| Crystal | Symmetry | Case | Method | Remark | Result |
|---|---|---|---|---|---|
| ZrSiO4 | I41/amd | (110) surface, 4.6 Å film | DFT (LDA) | - | mean distance to the nearest neighbour 1.722 Å; distance between the film's outermost nuclei 4.182 Å; shortest distance between two atoms 1.640 Å |
| TlGaAlP3 | Imm2 | (010) surface, 6.0 Å film | DFT (PBE) | - | mean distance to the nearest neighbour 2.424 Å; distance between the film's outermost nuclei 4.659 Å; shortest distance between two atoms 2.363 Å |
| HfTiSi4 | F222 | (110) surface, 4.3 Å film | DFT (PBE) | - | mean distance to the nearest neighbour 2.473 Å; distance between the film's outermost nuclei 3.091 Å; shortest distance between two atoms 2.403 Å |
| Ti₃CN₂(100) slab | P2₁/m | 10.5-Å-thick slab | DFT (PBE) | - | mean distance to the nearest neighbour 2.019 Å; distance between the film's outermost nuclei 9.243 Å; shortest distance between two atoms 1.914 Å |
| ordered W₀.₅Mo₀.₅N(100) slab | Imm2 | 4.3-Å-thick slab | DFT (PBEsol) | - | mean distance to the nearest neighbour 2.074 Å; distance between the film's outermost nuclei 2.679 Å; shortest distance between two atoms 2.037 Å |
| Sr₄As₂O(100) slab | I4/mmm | 12.2-Å-thick slab | DFT (PBE) | - | mean distance to the nearest neighbour 2.742 Å; distance between the film's outermost nuclei 10.25 Å; shortest distance between two atoms 2.434 Å |
| rock-salt zirconium(III) nitride(001) slab | - | 11.4-Å-thick slab | DFT (PBEsol) | - | mean distance to the nearest neighbour 2.229 Å; distance between the film's outermost nuclei 9.212 Å; shortest distance between two atoms 2.159 Å |
| ordered Ge₀.₅Si₀.₅O₂(010) slab | Cmmm | 12.3-Å-thick slab | DFT (r2SCAN) | - | mean distance to the nearest neighbour 1.790 Å; distance between the film's outermost nuclei 11.58 Å; shortest distance between two atoms 1.690 Å |
| strontiofluorite (strontium difluoride) | - | (111)-oriented surface, 16.9-Å-thick slab | DFT (PBE) | - | mean distance to the nearest neighbour 2.526 Å; distance between the film's outermost nuclei 15.19 Å; shortest distance between two atoms 2.516 Å |
| Rh₂Sn(100) slab | Pnma | 11.0-Å-thick slab | DFT (PBEsol) | - | mean distance to the nearest neighbour 2.610 Å; distance between the film's outermost nuclei 10.01 Å; shortest distance between two atoms 2.553 Å |
| diantimony tritelluride | R3̄m | isolated sheet, 1L | PBE+D3(BJ) | - | mean distance to the nearest neighbour 3.017 Å; height between the outermost atoms 7.394 Å; lattice constant a 4.228 Å |
| AgCdSb3 | I4mm | sheet, 3 layers | rVV10 | - | mean distance to the nearest neighbour 2.938 Å; height between the outermost atoms 22.68 Å; mean spacing of the layers 8.520 Å |
| CaAl2C2 | P2/m | (110) surface, 7.5 Å film | DFT (PBE) | - | mean distance to the nearest neighbour 2.049 Å; distance between the film's outermost nuclei 5.058 Å; shortest distance between two atoms 1.897 Å |
| Na₆SiTe(112̄0) slab | P6̄m2 | 13.3-Å-thick slab | DFT (PBE) | - | mean distance to the nearest neighbour 3.008 Å; distance between the film's outermost nuclei 12.53 Å; shortest distance between two atoms 2.911 Å |
| SiC | Cm | (010) surface, 8.4 Å film | DFT (PBE) | - | mean distance to the nearest neighbour 1.720 Å; distance between the film's outermost nuclei 7.660 Å; shortest distance between two atoms 1.402 Å |
| Sc₂BiO₄Br | - | (101) slab, about 7 Å thick, orientation given in the ordered crystal's axes, with selenium in place of the outermost oxygen | DFT (PBEsol) | - | mean distance to the nearest neighbour 2.134 Å; height between the outermost atoms 8.849 Å; distance from a replaced site to the nearest atom of the rest of the film 2.533 Å |
| CoNiGeSi(010) slab | Pmc2₁ | 11.6-Å-thick slab | DFT (PBEsol) | - | mean distance to the nearest neighbour 2.257 Å; distance between the film's outermost nuclei 10.41 Å; shortest distance between two atoms 2.192 Å |
| ordered Mg₀.₅Zn₀.₅O(112̄0) slab | P3m1 | 4.9-Å-thick slab | DFT (PBEsol) | - | mean distance to the nearest neighbour 1.908 Å; distance between the film's outermost nuclei 3.297 Å; shortest distance between two atoms 1.867 Å |
| ScCdInO4 | R3m | (11-20) surface, 3.5 Å film | DFT (PBE) | - | mean distance to the nearest neighbour 2.067 Å; distance between the film's outermost nuclei 2.535 Å; shortest distance between two atoms 1.947 Å |
| fcc calcium metal(110) slab | - | 17.4-Å-thick slab | DFT (PBEsol) | doubtful | mean distance to the nearest neighbour 3.814 Å; shortest distance between two atoms 3.790 Å |
| Sr₂ScVO₆(100) slab | I4/m | 11.1-Å-thick slab | DFT (PBEsol) | - | mean distance to the nearest neighbour 1.973 Å; distance between the film's outermost nuclei 10.34 Å; shortest distance between two atoms 1.702 Å |
| face-centered cubic aluminium(111) slab | - | 7.0-Å-thick slab | DFT (PBE) | - | mean distance to the nearest neighbour 2.853 Å; distance between the film's outermost nuclei 4.655 Å; shortest distance between two atoms 2.853 Å |
| ordered Mg₀.₅Cd₀.₅Se(110) slab | Pmn2₁ | 7.6-Å-thick slab | DFT (PBEsol) | - | mean distance to the nearest neighbour 2.479 Å; distance between the film's outermost nuclei 6.939 Å; shortest distance between two atoms 2.390 Å |
| PbZnSeTe | R3m | isolated sheet, 4L | PBE+D3(BJ) | - | mean distance to the nearest neighbour 2.692 Å; height between the outermost atoms 28.87 Å; mean spacing of the layers 7.962 Å |